With r2SCAN+rVV10, we obtain for antipolar Pbca-HfO2 with 3.12% of the host cations replaced by magnesium and 1.56% of the oxygen sites left vacant to compensate (in-plane lattice fixed to the polar phase's (001) plane at 0% biaxial strain, most stable orientation of this phase, one Hf31MgO63 special quasirandom structure) an effective coordination number of magnesium of 5.9, a mean bond length of magnesium atoms of 2.131 angstrom, an effective coordination number of hafnium of 6.8, a mean bond length of hafnium atoms of 2.133 angstrom, an effective coordination number of oxygen of 3.5 and a mean bond length of oxygen atoms of 2.132 angstrom.

With r2SCAN+rVV10, we obtain for magnesium-doped tetragonal Hf0.5Zr0.5O2 (space group P42/nmc) with Mg on 6.25% of its cation sites and compensating vacancies on 3.12% of its O sites (in-plane lattice fixed to the polar phase's (001) plane at +2% biaxial strain, most stable orientation of this phase, one Hf15Zr15Mg2O62 special quasirandom structure) (remark: the tetragonal cell is distorted, and is tetragonal only on average) an effective coordination number of magnesium of 4.8, a mean bond length of magnesium atoms of 2.067 angstrom, an effective coordination number of hafnium of 6.0, a mean bond length of hafnium atoms of 2.121 angstrom, an effective coordination number of zirconium of 6.5 and a mean bond length of zirconium atoms of 2.159 angstrom.

With r2SCAN+rVV10, we obtain for antipolar Pbca-ZrO2 with 3.12% of the host cations replaced by magnesium and 1.56% of the oxygen sites left vacant to compensate (stress-free, Zr31MgO63 SQS supercell, one configuration) an effective coordination number of magnesium of 5.8, a mean bond length of magnesium atoms of 2.131 angstrom, an effective coordination number of zirconium of 6.7, a mean bond length of zirconium atoms of 2.146 angstrom, an effective coordination number of oxygen of 3.4 and a mean bond length of oxygen atoms of 2.144 angstrom.

Calculations on monoclinic (P21/c) HfO2 with Mg on 9.38% of the cation sites and compensating vacancies on 4.69% of the O sites (stress-free, one quasi-random Hf29Mg3O61 cell) with r2SCAN+rVV10 yield an effective coordination number of magnesium of 5.7, a mean bond length of magnesium atoms of 2.107 angstrom, an effective coordination number of hafnium of 6.5, a mean bond length of hafnium atoms of 2.115 angstrom, an effective coordination number of oxygen of 3.4 and a mean bond length of oxygen atoms of 2.116 angstrom.